Computed values

Q: What does r2SCAN give for the recoil ejection of Ni from the surface of bare NiSi(010), in the setting Pnma, whose b is the shortest axis (out-of-plane outward kick to Ni, surface bonds 3 Ni-Ni and 4 Ni-Si, 0.03 Å below the highest atom, 1.13 nm² cell, T 0 K)?
A: The mean nickel-nickel bond length to the surface before the kick is 2.72 angstrom, the mean length of its Ni-Si bonds to the surface before the kick is 2.25 angstrom, the Bader charge on the kicked Ni atom before the kick is -0.57 e, the average net atomic charge (Bader) per Ni atom bonded to it before the recoil is applied is -0.35 e and the average net atomic charge (Bader) per Si atom bonded to it before the recoil is applied is 0.49 e.